First-principles data

Crystal, Space group, Case, Method, Remark, Result
monoclinic Pb3Sn3Se2Te4, "C2/m, monoclinic", +3% biaxial strain in the (010) plane, SevenNet-0 (machine-learned potential), without LO-TO splitting, highest zone-center phonon 131 cm⁻¹
La2Ni2SiP, P-6m2, -, PBEsol, -, density of states within about 0.2 eV of the Fermi level 0.618 states/eV per atom; shear modulus (Hill average) 41.71 GPa; Young's modulus (Hill average) 111.0 GPa; elastic constant C11 168.8 GPa; elastic constant C12 101.1 GPa; elastic constant C13 73.10 GPa
orthorhombic In6PSb5, "C222, orthorhombic", +2.25% shear strain between [100] and [010], r²SCAN, -, lowest optical phonon at the zone centre (negative if imaginary) 40.35 cm⁻¹
monoclinic Ba2LaZrO6, "C2/m, monoclinic", -, r²SCAN, without LO-TO splitting, highest zone-center phonon 679 cm⁻¹
trigonal Ta8Si3C, "P-3m1, trigonal", -, SevenNet-l3i5 (machine-learned potential), -, formation energy -0.07 eV per atom
rhombohedral CaGa2As2O7, "R32, rhombohedral", -, PBEsol, -, volume 15.2 Å³ per atom
monoclinic Al3InS6, "Cm, monoclinic", +2% biaxial strain in the (001) plane, CAM-B3LYP, -, calculated smallest direct gap 6.351 eV
tetragonal YGa3N4, "I-42m, tetragonal", -, HSE12, -, calculated smallest direct gap 3.539 eV